amorphous InGaZnO4 (cooled at 3 K/ps), In atom (neighbours O at 2.05, 2.15 and 2.33 Å; nearest metal Ga at 3.20 Å; 1.7 Å from the defect) with the most spin in its sphere at an O vacancy (charge +1; the missing O was bonded to 1 In, 1 Ga and 2 Zn; nearest metals In at 1.7 Å, Ga at 2.0 Å, Zn at 2.3 Å, Zn at 2.6 Å and Ga at 3.5 Å) by LAK on r²SCAN geometries (remark: a learned potential made the glass; this form is never the stable one in HSE06) -> s-orbital spin population in the atom's PAW sphere 0.213 electrons, p spin population ρp inside the atom's PAW sphere 0.117 electrons, on-site d spin population (PAW sphere) -0.011 electrons